First-principles data

silver replacing one host atom in the outermost plane of the rhodium (111) surface by rev-vdW-DF2 (remark: this method missed its lab check on pure metals) => substitution energy of Ag for Rh relative to bulk Ag and bulk Rh 0.04 eV, energy change on moving the impurity to this site from an equivalent site 4.3 Å below the surface -1.15 eV
bare monoclinic WO3(001), ligand transfer O* + SOCl2 → O-SOCl* + Cl*, which hands Cl to a top W atom (originally bonded to 5 O), 1.08 nm² cell by HSE06-D3(BJ)//r2SCAN+rVV10 (remark: not checked against measurements; other bonds change too) => reaction energy from the separated reactants to the product -0.20 eV
substitutional B on one Si site 0.6 Å below the Si-terminated C54-TiSi<sub>2</sub>(111) surface, a < b < c setting by rev-vdW-DF2 (remark: this method missed its lab check on pure metals; the clean surface is partly reconstructed) => substitutional impurity formation energy (μ_B set by gaseous BH<sub>3</sub> minus 3/2 H<sub>2</sub>, μ_Si by bulk solid Si) -0.17 eV, energy change on moving the impurity to this site from an equivalent site 4.4 Å below the surface -0.48 eV
reaction N(CH3)2* + N2H4* → HN(CH3)2* + NH2NH* on N-terminated ε-TaN(10-11) by RPBE//rev-vdW-DF2 (remark: not checked against measurements) => reaction energy relative to isolated adsorbed species, without coadsorbate interactions -0.54 eV
layer of N adatoms on the (10-15) surface of Ru, lateral cell area: 1.35 nm² by r2SCAN+rVV10//rev-vdW-DF2 (remark: the surface itself rearranges; lies above a mixture of thinner and denser layers in rev-vdW-DF2) => average formation energy per adsorbed species at 17.7 per square nanometre, relative to N<sub>2</sub> in the gas phase 0.10 eV
the gas-phase dissociative electron attachment e⁻ + BMe2(CH2tBu) → BMe2⁻ + CH2tBu by ωB97M-V//ωB97X-D3(BJ) (remark: not checked against measurements) => thermochemical threshold at 0 K 4.26 eV
wurtzite gallium nitride, antimony substituting for gallium (Sb<sub>Ga</sub>), lowest-energy configuration for each charge state by HSE06 hybrid DFT (remark: not checked against measurements) => E(+/0) - E<sub>VBM</sub> 2.75 eV, dε(+1/0)/dP, referenced to the VBM 8 meV/GPa, ∂(E<sub>CBM</sub> − ε(+1/0))/∂P 31 meV/GPa
a-SiO<sub>2</sub> with a surface OH coverage of 4.1 per nm², reaction OH* + BuPO3H2 → O2P(OH)Bu* + H2O (BuPO3H2 = butylphosphonic acid), slab cell with a surface area of 1.45 nm² by r2SCAN+rVV10 (remark: one patch of a glass that a learned potential made; the slab has a lower form) => Bader atomic charge of the Si atom taking part in the reaction, at the transition state 3.36 e, Bader atomic charge of the H atom taking part in the reaction, at the transition state 0.66 e